Computed values

- monoclinic ZrO2 (P21/c), Mg on Zr's site next to Ti on Zr's site, charge -2, atom: O with 1 Ti at 1.80 Å, 1 Mg at 2.10 Å and 1 Zr at 2.17 Å, 1.8 Å from the defect: HSE06 ΔSCF on r2SCAN geometries (remark: such values missed their lab check) core-level O 1s binding-energy shift (relative to the same site in the perfect crystal) -0.39 eV, core-level O 1s binding-energy shift (relative to the mean over O's sites in the perfect crystal) -0.64 eV
- amorphous HfO2 with 6.7 F per nm², with adsorbed WCl5, adsorbed without dissociation, 0.84/nm²: r2SCAN+rVV10 (remark: one small patch, and a learned potential made the glass; the surface is metastable, as it has a lower form; a bond of the surface opens) deformation energy of the surface 5.03 eV, deformation energy of the adsorbate 1.96 eV, interaction energy of the deformed adsorbate and surface -9.16 eV, nonlocal dispersion term of the adsorption energy -0.70 eV, zero-point energy change on adsorption 0.04 eV, highest harmonic wavenumber of the adsorbate 390 cm-1
- Ge (germanium), substitutional Ga impurity adjacent to a substitutional S impurity (Ga_{Ge}–S_{Ge}), M_tot = 0 μ_B at q = +1, M_tot = 1 μ_B at q = 0: DD-r2SCAN (remark: depends on the cell's size; such barriers missed their lab check, and real ones can be far lower) Marcus capture barrier (electron capture at charge +1) 0.29 eV, classical capture barrier from the configuration-coordinate curves (hole capture at charge 0) 0.94 eV, Marcus capture barrier (hole capture at charge 0) 1.60 eV
- diffusion of the pair of substitutional S and a vacancy on Al sites along the Σ3 (112)[1-10] symmetric tilt grain boundary in L12 Al3Sc: DFT (r2SCAN) (remark: not checked against measurements) migration barrier (along [1-10]) 1.55 eV, migration barrier (along [11-1]) 1.85 eV, migration barrier in the easiest direction minus the bulk's 0.15 eV, migration barrier in the easiest direction minus the bulk's, plus the segregation energy -1.68 eV
- CoCl2* on Al/Co-terminated CoAl(110) precovered with 6.6 Cl*/nm², supercell area of 0.91 nm²: RPBE//rev-vdW-DF2 (remark: the same calculation in rev-vdW-DF2 missed its lab check on clean surfaces; it may split as it lands) change in adsorption energy from the clean surface (positive if weaker) 1.13 eV
- CuI (110), reaction Cu* + I* + 2 PMe3(g) → Cu vacancy + CuI(PMe3)2(g) at a top Cu atom (originally bonded to 3 I), 1.52 nm² supercell: RPBE//r2SCAN+rVV10 (remark: not checked against measurements; includes a rearrangement of the surface; the vacancy's form may be peculiar to r2SCAN+rVV10) overall reaction energy per atom removed -0.70 eV
- HfZrO4 (hafnium zirconate) (Pc, No. 7), O-site C (C_{O}), O site, 2 Hf + 2 Zr neighbours at a mean 2.19 Å, net moment 1 μB at charge +3 and 0 μB at charge +2: DFT (r2SCAN) (remark: it has rearranged away from the named sites; the host also self-traps holes; such values missed their lab check) emission width at 0 K (hole capture at charge +2) 0.50 eV
- amorphous In-Ga-O with In:Ga = 1:5, O atom (bonded to 1 In and 2 Ga at 1.85 to 2.12 Å), quenched structure 6, no defects: DFT (r2SCAN) (remark: such values missed their lab check; a learned potential made the glass) quadrupole coupling C_Q of ¹⁷O 5.57 MHz, field-gradient asymmetry η 0.20